* MgCd3Cu8 (P-4m2): r²SCAN density 8.424 g/cm³, mean distance to the nearest neighbour 2.605 Å, lattice constant a 4.958 Å, lattice constant c 6.975 Å, mean distance from Mg to its 16 nearest neighbours 2.927 Å, mean distance from Cd to its 16 nearest neighbours 2.937 Å
* ordered Al0.5In0.5GaO3 (No. 8): GGA-PBE density 5.422 g/cm³, mean distance to the nearest neighbour 1.898 Å, lattice constant a 12.52 Å, lattice constant b 3.131 Å, lattice constant c 6.069 Å, β of the conventional cell 103.7 °
* Hf3Rh3Si2Ge (No. 174): GGA-PBEsol density 11.51 g/cm³, mean distance to the nearest neighbour 2.557 Å, lattice constant a 6.495 Å, lattice constant c 3.841 Å, mean distance from Ge to its 9 nearest neighbours 2.682 Å, mean distance from Si to its 9 nearest neighbours 2.602 Å
* ordered Na5InSe1.5S2.5 (No. 1): GGA-PBEsol density 2.954 g/cm³, mean distance to the nearest neighbour 2.646 Å, lattice constant a 6.784 Å, lattice constant b 7.917 Å, lattice constant c 8.968 Å, mean distance from S to its 6 nearest neighbours 2.778 Å
* ordered Mg0.25Cd0.75O (No. 221): GGA-PBEsol density 7.136 g/cm³, mean distance to the nearest neighbour 2.313 Å, lattice constant a 4.627 Å, mean distance from Mg to its 6 nearest neighbours 2.313 Å, mean distance from Cd to its 6 nearest neighbours 2.313 Å
* PdCo3Ni3AgIn4 (No. 6): GGA-PBE density 8.324 g/cm³, mean distance to the nearest neighbour 2.559 Å, lattice constant a 5.193 Å, lattice constant b 4.482 Å, lattice constant c 8.799 Å, β of the conventional cell 91.25 °
* Sc3Al2GaN6 (No. 12): GGA-PBE density 4.639 g/cm³, mean distance to the nearest neighbour 2.130 Å, lattice constant a 5.346 Å, lattice constant b 9.258 Å, lattice constant c 5.267 Å, β of the conventional cell 109.8 °
* ZrSn3Se7S (Cm): r2SCAN+D3(BJ) density 5.513 g/cm³, mean distance to the nearest neighbour 2.652 Å, lattice constant a 13.20 Å, lattice constant b 7.618 Å, lattice constant c 6.186 Å, β of the conventional cell 90.47 °
* Cs3TaO8 (No. 121): LDA density 5.651 g/cm³, mean distance to the nearest neighbour 1.863 Å, lattice constant a 7.243 Å, lattice constant c 7.927 Å, mean distance from Cs to its 8 nearest neighbours 3.011 Å; vs lab value: a = 7.38, c = 8.36 Å (K3CrO8 type)
* ordered Sn0.2Si0.8C (No. 8): GGA-PBE density 4.203 g/cm³, mean distance to the nearest neighbour 1.915 Å, lattice constant a 10.59 Å, lattice constant b 3.186 Å, lattice constant c 7.831 Å, β of the conventional cell 119.4 °
* ordered Cs0.5Rb0.5SrCl3 (No. 38): GGA-PBE density 2.917 g/cm³, mean distance to the nearest neighbour 3.002 Å, lattice constant a 10.81 Å, lattice constant b 4.366 Å, mean distance from Cs to its 8 nearest neighbours 3.607 Å, mean distance from Rb to its 8 nearest neighbours 3.501 Å
* Bi4Te3Se3 (R-3m): PBE+D3(BJ) density 7.854 g/cm³, mean distance to the nearest neighbour 3.004 Å, lattice constant a 4.271 Å, lattice constant c 58.45 Å, mean distance from Te to its 3 nearest neighbours 3.101 Å, mean distance from Se to its 3 nearest neighbours 2.956 Å
* ZrNb2Mo3C6 (No. 10): GGA-PBEsol density 8.148 g/cm³, mean distance to the nearest neighbour 2.177 Å, lattice constant a 5.418 Å, lattice constant b 3.121 Å, lattice constant c 7.675 Å, β of the conventional cell 90.25 °
* GaAl5Sb6 (No. 25): r²SCAN density 4.395 g/cm³, mean distance to the nearest neighbour 2.671 Å, lattice constant a 4.368 Å, lattice constant b 13.11 Å, lattice constant c 6.170 Å, mean distance from Sb to its 4 nearest neighbours 2.674 Å
* ordered Mg0.25Zn0.75O (No. 221): GGA-PBE density 5.866 g/cm³, mean distance to the nearest neighbour 2.159 Å, lattice constant a 4.318 Å, mean distance from Mg to its 6 nearest neighbours 2.159 Å, mean distance from Zn to its 6 nearest neighbours 2.159 Å
* ScGaO3 (No. 155): r²SCAN density 5.022 g/cm³, mean distance to the nearest neighbour 2.000 Å, lattice constant a 5.166 Å, lattice constant c 13.96 Å, mean distance from Ga to its 6 nearest neighbours 2.027 Å